Calculated properties

crystal & space group & system & method & S (CRTA, n$_{e}$ = 10¹⁸ cm⁻³, T = 300 K) [μV/K] & thermoelectric power from the band structure alone at a hole density of 10¹⁸ cm⁻³ and 300 K [μV/K] \\
\hline
trigonal SbAsTe$_{3}$ & P3m1 & temperature: 300, doping: 18 & a constant relaxation time in r²SCAN & -455 & 491 \\